Simulation summary

Within r2SCAN, a silicon-for-arsenic substitution (Si(As)) (next to 1 Al and 3 Ga) in ordered Ga0.625Al0.375As (P-4m2) (1 of 32 replaced) is found to have a unit cell dimension a of 8.017 angstrom, a c-axis length of 5.675 angstrom, a mean dopant–neighbour distance over the 4 closest atoms of 2.393 angstrom and a volume change per atom of -0.024 %.

Within PBEsol, a lead-for-sodium substitution (Pb(Na)) (site 1 of 3) in UNa2F6 (P-3) (1 of 8 replaced) is found to have a unit cell dimension a of 6.146 angstrom, a c-axis length of 7.229 angstrom, a mean dopant–neighbour distance over the 6 closest atoms of 2.439 angstrom and a volume change per atom of 2.835 %.